Calculated properties

HfTaNb2S8 (space group C2/m), sheet, 2 layers by DFT (r2SCAN) -> density of states within about 0.2 eV of the Fermi level 0.358 states/eV per atom
(110)-oriented ordered Hf0.8Ti0.2N surface (space group No. 87), 19.9 Å slab by r2SCAN+D3(BJ) -> density of states within about 0.2 eV of the Fermi level 0.405 states/eV per atom